Calculated properties

atomic H adsorbed on bare diamond(100), with symmetric dimers (2×1), adsorbate surface density 0.99 × 10¹⁸ m⁻² by ωB97M-V//r²SCAN+rVV10 (remark: the same calculation in r2SCAN+rVV10 missed its lab check) → E_ad referenced to 0.5 H₂ -1.72 eV
InGaZnO₄ in the amorphous phase, O atom (bonded to 2 In and 2 Ga; 3.59 Å from the defect) at interstitial H (charge -1; as H on metal; nearest metals Ga at 1.7 Å, Zn at 1.7 Å, Zn at 2.7 Å, Ga at 3.3 Å and Ga at 3.3 Å) by HSE06 on r²SCAN geometries (remark: such values missed their lab check; a learned potential made the glass; usually not the lowest form at this charge; includes a lasting rearrangement of the glass) → C_Q (e²qQ/h) of ¹⁷O 2.71 MHz